rev-vdW-DF2 gives Al(CH<sub>3</sub>)<sub>2</sub>Cl adsorbed on the Al-terminated θ-CuAl<sub>2</sub>(001) surface (remark: this method missed its lab check on binding energies) a Gibbs adsorption energy within the harmonic approximation at 200 °C and 10 Pa of -0.02 eV, a Gibbs adsorption energy within the harmonic approximation at 300 °C and 10 Pa of 0.24 eV and a Gibbs adsorption energy within the harmonic approximation at 400 °C and 10 Pa of 0.50 eV.
RPBE gives cubic SnNi<sub>2</sub>Li [Fm-3m] (remark: not checked against measurements; the lattice has imaginary phonons at 295 K in one or more functionals) a ρ₀ × λ, isotropic constant electron mean free path of 7.61 ×10⁻¹⁶ Ω m².
PBE0-D3(BJ)//ωB97M-V predicts that the gas-phase reaction MoOBr4 + NH3 → MoOBr3(NH2) + HBr (remark: not checked against measurements; the saddle lies below the separated products; the barrier from the reactants' complex may be much higher) has a one-step activation enthalpy at 298 K relative to the separated reactants of 29.8 kJ/mol.
transition-state theory with Eckart tunneling on PBE0-D3(BJ)//ωB97X-D3(BJ) gives the formation of RuHCl3(CO)2 from RuCl2(CO)2 and HCl by gas-phase oxidative addition (remark: the same calculation in ωB97M-V missed its lab check on rates; may be far slower at low pressure) a log10(k<sub>∞</sub>/cm³ molecule⁻¹ s⁻¹) at 100 °C of -23.3, a log10(k<sub>∞</sub>/cm³ molecule⁻¹ s⁻¹) at 200 °C of -21.1, a log10(k<sub>∞</sub>/cm³ molecule⁻¹ s⁻¹) at 300 °C of -19.7 and a log10(k<sub>∞</sub>/cm³ molecule⁻¹ s⁻¹) at 400 °C of -18.6.
HSE06 gives Au<sub>i</sub> in rhombohedral GaInZnO<sub>4</sub> [R3m] (remark: a lower state may be missing; the guest may have taken a host atom's site; spin-orbit coupling matters here, and is left out; less sure for a partly filled d or f shell; the host's gap may be too narrow; this method missed its lab check) a (3+/+) charge transition level above the VBM of 0.94 eV and a (3+/+) charge transition level below the CBM of 2.10 eV.
r2SCAN+rVV10//rev-vdW-DF2 predicts that the reaction W((CH3)3CN)(N(CH3)2)2* → W((CH3)3CN)(N(CH3)2)* + N(CH3)2* on Si-terminated tetragonal WSi2(112) (remark: this method puts whole depositions too far uphill) has a ΔE<sub>r</sub> (each adsorbed species calculated separately) of -0.58 eV.
LAK on r2SCAN geometries predicts that an O vacancy (charge +1; the missing O was bonded to 2 Ga and 2 Zn; nearest metals Ga at 1.7 Å, Zn at 2.0 Å, Ga at 2.5 Å, Zn at 2.7 Å and Zn at 2.9 Å) in a-GaZnO (Ga:Zn = 1:1) (remark: not checked against measurements; a learned potential made the glass; this form is never the stable one in HSE06) has a square root of the second central moment of the full EPR spectrum due to In, Ga and H hyperfine interactions of 77.0 mT, an rms EPR linewidth ΔB<sub>rms</sub> (whole pattern, In, Ga and H hyperfine structure, top-contributing nucleus left out) of 4.7 mT and a normalized participation ratio of the spin density (~160-atom cell) of 0.043.
PBEsol gives Si_ad on Si-terminated LaSi<sub>2</sub>(101) (ThSi<sub>2</sub> type) (topmost atoms moved to the most favorable positions found, as-cut periodicity retained) (remark: the same calculation in r2SCAN missed its lab check on pure metals' adatoms; a lower path may exist) a migration barrier along [010] of 0.35 eV, an Arrhenius activation energy for diffusion (formation + migration) in direction [010], stoichiometric material at 300 °C of 0.64 eV, an energy barrier to migration at right angles to [010] of 0.95 eV, a sum of formation and migration energies for diffusion across [010], stoichiometric composition at 300 °C of 1.24 eV and a diffusion barrier across [010] measured from the lowest-energy metastable state on the pathway of 0.52 eV.
PBEsol ΔSCF on r2SCAN+rVV10 geometries gives a C atom (in C2H5S; bonded to 2 H, C and S) of the adsorbed product of the step OH* + EtSH → SEt* + H2O on hydroxyl-covered monoclinic HfO<sub>2</sub>(-111) with OH densities of 2.3 nm⁻² (terminal) and 2.3 nm⁻² (bridging) (coverage 0.76 × 10¹⁴ cm⁻²) (remark: not checked against measurements; the product may have lower forms) a core-level C 1s binding-energy shift (relative to C bonded to 2 H, C and S in gaseous EtSH) of -1.88 eV.
r2SCAN+rVV10 gives CF<sub>3</sub>COOH adsorbate on a bare α-MoO<sub>3</sub>(010) slab (adsorbed as the whole molecule, 0.77 per square nanometre) a Q<sub>Bader</sub>(adsorbate), net of 0.00 e and a vacuum level shift ΔE<sub>vac</sub> due to adsorption of 0.00 eV.
ωB97M-V//ωB97X-D3(BJ) gives the gas-phase ion-pair formation e⁻ + Pt(CO)2(CNMe) → Pt(CO)2⁺ + CNMe⁻ (as loosely held pieces) + e⁻ (CNMe: methyl isocyanide) (remark: not checked against measurements; far from the other functionals) a minimum energy thermochemically required for the reaction at 0 K of 10.07 eV.
optB88-vdW gives RuO2 [P42/mnm] (remark: open d shells are described poorly without a U) a relaxed volume difference with respect to the rev-vdW-DF2 value of 1.0 %.
r²SCAN gives Be<sub>Ga</sub>–C<sub>O</sub> in monoclinic Ga<sub>2</sub>O<sub>3</sub> (charge +3, at a 6-fold site of Ga and a 4-fold site of O, C1 but nearly Cs symmetry, local vibrational mode: the 3rd highest of 3, mainly a stretch of O-Be) (remark: its lab check passed, but had no case like this) a harmonic frequency ω of 903 cm⁻¹ and a harmonic vibrational frequency with ¹⁸O substituted for ¹⁶O at an O site 1.56 Å from the defect Be atom of 889 cm⁻¹.
HSE06 gives Si<sub>N</sub>–V<sub>N</sub> in beta-Si<sub>3</sub>N<sub>4</sub> [P6<sub>3</sub>/m] (charge -1, spin 1/2, on the N site with 3 Si at a mean 1.74 Å and the N site with 3 Si at a mean 1.74 Å, about C1 symmetry, nucleus: Si with 2 N at 1.77 Å and 2 Si at 2.17 to 2.48 Å, 3.1 Å from the atom with the most spin) (remark: this charge is never the stable one; the isotropic part lacks core polarization) a ²⁹Si Fermi contact term of -157 MHz and a ²⁹Si anisotropic HFCC A<sub>aniso</sub> (A∥ = A<sub>iso</sub> + 2A_aniso) of -4.90 MHz.
PBEsol gives polar orthorhombic (Pca21) ZrO2 with Y on 6.25% of the cation sites, Ga on 6.25% of the cation sites and compensating vacancies on 3.12% of the O sites (stress-free, one quasi-random Zr28Y2Ga2O62 cell, single domain, axis 1 the long one and 3 along the polarization as counted from fluorite) (remark: not checked against measurements) a d<sub>31</sub> of 5.1 pm/V, a d<sub>32</sub> of -3.8 pm/V, a d<sub>15</sub> of -0.1 pm/V and a d<sub>24</sub> of 14.4 pm/V.
transition-state theory on r2SCAN+rVV10 gives the reaction Ru(EtCp)2 → C14H17Ru* + H* (by C-H scission; Ru(EtCp)2 = bis(ethylcyclopentadienyl)ruthenium) at a full inhibitor layer of trichloro(propyl)silane (bound by Si(nPr)Cl3 → SiC3H7Cl2* + Cl*; 2.0 per nm²), less one molecule per cell, on bare copper(111) (1.48 nm² periodic slab, gas held at 10 Pa) (remark: not checked against measurements; an unconfirmed saddle; the inhibitors move aside, over an unknown barrier; with estimated vibrations) an activation energy for reaction out of the adsorbed state from the Arrhenius equation at 250 °C of 1.09 eV, a log10 of the prefactor of the reaction from the adsorbed state in s⁻¹ at 250 °C of 13.9, a log k (base 10, k in s⁻¹) for the surface reaction from the adsorbed state at 250 °C of 3.4, a log10 of the reverse rate constant in s⁻¹ at 250 °C of 3.4 and a log10 of the reactive sticking probability at 250 °C of -3.6.
LAK on r2SCAN geometries gives an O atom (bonded to 2 In and 1 Ga; 2.47 Å from the defect) at interstitial H (charge -1; as a hydroxyl; nearest metals Ga at 2.7 Å, In at 2.7 Å, In at 2.8 Å, In at 2.9 Å and In at 3.1 Å) in amorphous In-Ga-Zn-O (In:Ga:Zn = 2:2:1) (remark: such values missed their lab check; a learned potential made the glass; metals trap two of the electrons, and in HSE06 such forms are almost never as stable as charge +1) a ¹⁷O C_Q of 5.05 MHz.
r2SCAN+rVV10 gives a wurtzite AlN(0001) film sandwiched between O-terminated IrO<sub>2</sub>(100) electrodes under short-circuit conditions (8 cation planes thick, rutile IrO2 strained to fit the film, single domain, at the interface that the polarization points away from) (remark: not checked against measurements; an electrode reconstructed; an interface reacted) an areal number density of film N to electrode Ir contacts of 10.8 per nm², a smallest interatomic separation between film-side N and electrode-side Ir of 1.83 Å, a mean contact distance d(N_film–Ir_electrode) of 2.03 Å, an areal number density of film Al to electrode Ir contacts of 8.4 per nm², a smallest interatomic separation between film-side Al and electrode-side Ir of 2.74 Å and a mean contact distance d(Al_film–Ir_electrode) of 3.00 Å.
ωB97M-V//ωB97X-D3(BJ) gives the gas-phase dissociative ionization e⁻ + MoCp(CO)2(NO) → Mo(CO)2(NO)⁺ + Cp + 2 e⁻ (remark: not checked against measurements) a minimum energy thermochemically required for the reaction at 0 K of 11.67 eV.
r2SCAN-D4//ωB97X-D3(BJ) gives the gas-phase dissociative electron attachment e⁻ + AuMe2 → AuMe + CH3⁻ (remark: not checked against measurements) a minimum energy thermochemically required for the reaction at 0 K of 1.28 eV.
r²SCAN predicts that an O atom (bonded to 3 Ga; 3.48 Å from the defect) at an O vacancy (charge 0; the missing O was bonded to 3 Ga; nearest metals Ga at 1.4 Å, Ga at 1.5 Å, Ga at 2.1 Å, Ga at 3.2 Å and Ga at 3.3 Å) in a-GaZnO (Ga:Zn = 5:1) (remark: such values missed their lab check; a learned potential made the glass; the sign means little, as η is near 1) has a ¹⁷O C_Q of 4.00 MHz and an EFG tensor asymmetry of 0.94.
HSE06-D3(BJ)//r2SCAN+rVV10 gives the reaction Ga* + F* + Al(CH3)3(g) → Ga(CH3)* + AlF(CH3)2(g) at a top Ga atom (originally bonded to 3 N and 3 F) on GaN(0001), with three F for every four top Ga atoms (cell area 1.40 nm²) (remark: not checked against measurements; the polar slab has an unscreened field) a ligand uptake energy (negative = exothermic) of -1.36 eV.
LC-ωPBE-D3(BJ)/SMD//B3LYP-D4 predicts that Hf–O bond cleavage in Hf(OH)<sub>3</sub>-OHf(OH)<sub>3</sub> (a cluster model of HfO<sub>2</sub>) by aqueous NH<sub>2</sub>OH attacking through its O atom (with 3 more explicit water molecules and 1 mol dm⁻³ etchant, entering group attaches to the metal first, not the most favourable route found) (remark: this method missed its lab check; the metal has fewer neighbors than in many solids, so may react far more easily than its film; the metal may hold too few waters; ωB97M-V's barriers on metals are below measured ones; forms with a further bridge, which can be much lower, were left out) has an activation free energy at 25 °C (largest rise from the reactants or any earlier minimum) of 74.8 kJ/mol.
r2SCAN + T-matrix and Boltzmann transport predicts that H on Sb's site in AlSb [F-43m] (charge -2, H relaxed off the site, like an interstitial beside a vacancy, no free-carrier scattering, 1e20 defects/cm³) (remark: this method missed its lab check on dopants that give free carriers; the defect's scattering is probably a little low; rough, as an atom is too loosely held to be harmonic) has a κ<sub>ph</sub> at room temperature for a 20 nm phonon-boundary scattering length of 3.16 W/(m K), a κ<sub>ph</sub> at room temperature for a 100 nm phonon-boundary scattering length of 4.68 W/(m K) and a κ<sub>ph</sub> at room temperature for a 1000 nm phonon-boundary scattering length of 5.72 W/(m K).